compound  symmetry  case  functional  frequency of the lowest Γ-point optical mode (negative values denote imaginary frequencies) [1/cm]
Bi2SrO6  P-31m, No. 162  -  HSE06  88.18
AlGaInSc  Pmmm, No. 47  -  PET-MAD-S 1.6 (machine-learned potential)  105.3
Ta2NbN3  Amm2  -  GGA-PBEsol  149.8
LiAuPtTi  I-4m2, No. 119  using the TiPtAuCu cell parameters  GGA-PBEsol  84.77